Computed values

A neutral Ba vacancy defect (VBa) (site 1 of 2) in WBaN3 (P1, #1) (30-atom cell) was studied in DSH, where its computed highest occupied to lowest unoccupied eigenvalue gap equals 1.507 eV and its maximum local spin moment equals 0.255 Bohr magnetons.